Simulation summary

Crystal; Symmetry; System; Theory; Result
monoclinic CuIn₅Te₈; C2, No. 5; gap: HSE06, wavelength: 589, thickness: 500; an independent-particle absorption spectrum (r²SCAN, shifted to HSE06's gap); "theoretical optical absorption edge minus bandgap 0.56 eV; refractive index at 589 nm 3.83; birefringence at 589 nm 0.084"
MgNb2O6; Pbcn; gap: HSE06, wavelength: 589, thickness: 500; an independent-particle absorption spectrum (r²SCAN, shifted to HSE06's gap); "theoretical optical absorption edge minus bandgap 0.06 eV; refractive index at 589 nm 2.18; birefringence at 589 nm 0.111"
orthorhombic K₂P₂Sn; Ibam, No. 72; gap: HSE06, wavelength: 589, thickness: 500; an independent-particle absorption spectrum (r²SCAN+rVV10, shifted to HSE06's gap); "theoretical optical absorption edge minus bandgap 0.33 eV; refractive index at 589 nm 2.66; birefringence at 589 nm 0.369"
monoclinic ordered AgInSe₀.₅S₁.₅; C2, No. 5; gap: HSE06, wavelength: 589, thickness: 500; an independent-particle absorption spectrum (r²SCAN, shifted to HSE06's gap); "theoretical optical absorption edge minus bandgap 0.11 eV; refractive index at 589 nm 2.71; birefringence at 589 nm 0.127"
triclinic Hg₄Mg₄NP₁₅Si₈; P1, No. 1; gap: own, wavelength: 589, thickness: 500; DFT-r2SCAN; "theoretical optical absorption edge minus bandgap 0.35 eV; theoretical Kane energy at the minimum direct band gap 0.24 eV; refractive index at 589 nm 3.41; birefringence at 589 nm 0.125"